Computed values

Q: What does HISS+SOC give for PdGeTe (Pmn21)?
A: The calculated bandgap is 0.00 eV.